Calculated properties

Ba3Sn2RuO9 [P-3m1] | r2SCAN meta-GGA (remark: doubtful) | DOS near E$_{F}$ (about ±0.4 eV) 0.205 states/eV per atom | spin polarization P close to the Fermi level -97.45 %
PbSi$_{7}$ [Pm, #6] | DFT-LDA | DOS near E$_{F}$ (about ±0.4 eV) 0.088 states/eV per atom
ScVZn2 [P4/mmm], no spin | SCAN | DOS near E$_{F}$ (about ±0.4 eV) 0.744 states/eV per atom | energy relative to the ferromagnetically initialized configuration 346.9 meV per V atom
Chevrel-phase PbMo$_{6}$S$_{8}$ | GFN1-xTB (tight binding) (remark: doubtful: the average over energy may be far from the value at the Fermi level itself, and can even change the other way) | DOS near E$_{F}$ (about ±0.4 eV) 0.624 states/eV per atom
ordered NiGe$_{0.375}$Si$_{0.625}$ [Cm, #8] | DFT-LDA | DOS near E$_{F}$ (about ±0.4 eV) 0.289 states/eV per atom
Pt$_{7}$HfSi$_{8}$ [Pm, #6] | SCAN | DOS near E$_{F}$ (about ±0.4 eV) 0.331 states/eV per atom
Hf3Nb3Al2C4 [P3m1], at 4 GPa | r2SCAN meta-GGA | DOS near E$_{F}$ (about ±0.4 eV) 0.299 states/eV per atom
Hf$_{2}$Si$_{6}$C$_{5}$Ge$_{3}$ [P3m1, #156] | GGA-PBEsol (remark: doubtful: the average over energy may be far from the value at the Fermi level itself, and can even change the other way) | DOS near E$_{F}$ (about ±0.4 eV) 0.241 states/eV per atom
PtAs$_{2}$ [P$\bar{3}$m1, #164] | optB86b-vdW | DOS near E$_{F}$ (about ±0.4 eV) 0.464 states/eV per atom
SbVSe$_{4}$ [P$\bar{6}$m2, #187], ferromagnetic order | PBE+D3(BJ) | DOS near E$_{F}$ (about ±0.4 eV) 0.508 states/eV per atom | spin polarization P close to the Fermi level -10.57 % | maximum atom-resolved spin moment 0.943 Bohr magnetons
stannite-type CoCu$_{2}$SiS$_{4}$, -0.8% biaxial strain parallel to (001) | optB88-vdW | DOS near E$_{F}$ (about ±0.4 eV) 0.370 states/eV per atom | maximum atom-resolved spin moment 2.066 Bohr magnetons
CoScSi [Pnma, #62] | LDA (VWN) | DOS near E$_{F}$ (about ±0.4 eV) 0.546 states/eV per atom